{"formula": "Ge2SSe", "sg": "No. 11", "xc": "PET-MAD-S 1.6 (machine-learned potential)", "remark": "doubtful: it includes the strain energy of another functional's geometry", "energy per atom referenced to the Pmn21 atomic arrangement [meV/atom]": -0.654}
{"formula": "Sn2SSe", "sg": "Cm", "xc": "GGA-PBE", "remark": "doubtful: it includes the strain energy of another functional's geometry", "energy per atom referenced to the Pmn21 atomic arrangement [meV/atom]": -0.191}